{"formula": "cubic Cl6Cs2FeK", "sg": "Fm-3m, cubic", "xc": "r2SCAN+U+rVV10", "distance to the next valence band of its spin [eV]": 0.00}
{"formula": "rhombohedral AlCOSc", "sg": "R-3m, rhombohedral", "xc": "r2SCAN+SOC", "valence spin splitting [meV]": 0.00, "valence spin splitting coefficient α [eV Å]": 0.00, "conduction spin splitting [meV]": 0.00, "conduction spin splitting coefficient α [eV Å]": 0.00}
{"formula": "tetragonal AuBaMg", "sg": "P4/nmm, tetragonal", "xc": "r²SCAN", "formation energy [eV per atom]": -0.58}
{"formula": "orthorhombic AgCl3Cs2", "sg": "Pnma, orthorhombic", "xc": "r²SCAN", "r2SCAN gap without the coupling [eV]": 3.63}
{"formula": "monoclinic Lu5O12Tc2", "sg": "C2/m, monoclinic", "xc": "r²SCAN", "hole mass (at 4° from a) [m_e]": 4.5, "hole mass (along b) [m_e]": 7.0, "hole mass (at 4° from the normal to the ab plane) [m_e]": 15}
{"formula": "monoclinic CeLi3Pu2Se6", "sg": "C2/m, monoclinic", "xc": "r2SCAN shifted to the HSE06 gap", "refractive index at 589 nm (nearly perpendicular to the ab plane)": 2.30, "refractive index at 589 nm (along b)": 2.50, "refractive index at 589 nm (at 6° from a)": 2.50}
{"formula": "hexagonal cesium trichlorocuprate(II)", "sg": "P6122, hexagonal", "xc": "r2SCAN+SOC", "orbital moments (spins along c, Cu) [μB]": 0.037, "orbital moments (spins along a, Cu) [μB]": 0.043}
{"formula": "monoclinic Cs3La2ScSe6", "sg": "C2/m, monoclinic", "xc": "r2SCAN+rVV10", "distance to the next valence band [eV]": 0.00}
{"formula": "cubic CoRuVZn", "sg": "F-43m, cubic", "xc": "r²SCAN", "volume [Å³ per atom]": 12.4}
{"formula": "RuIr3", "sg": "Pm-3m", "xc": "r²SCAN", "permittivity at 633 nm (ε1)": -22, "permittivity at 633 nm (ε2)": 42}
{"formula": "monoclinic GeLa4Se2Te", "sg": "P2/m, monoclinic", "xc": "r2SCAN+rVV10", "states at the Fermi level per eV per atom of its element (La 5d)": 0.58, "states at the Fermi level per eV per atom of its element (La 4f)": 0.10, "states at the Fermi level per eV per atom of its element (Ge 4s)": 0.002, "states at the Fermi level per eV per atom of its element (Ge 4p)": 0.13, "states at the Fermi level per eV per atom of its element (Te 5s)": 0.001, "states at the Fermi level per eV per atom of its element (Te 5p)": 0.060}
{"formula": "monoclinic Hf4MoS", "sg": "C2/m, monoclinic", "xc": "r²SCAN", "electrons per atom (filled shells, Hf 5d)": 3.0, "band centre from the Fermi level (filled shells, Hf 5d) [eV]": -2.01, "electrons per atom (filled shells, Mo 4d)": 5.5, "band centre from the Fermi level (filled shells, Mo 4d) [eV]": -1.70, "electrons per atom (filled shells, S 3p)": 4.4, "band centre from the Fermi level (filled shells, S 3p) [eV]": -6.15}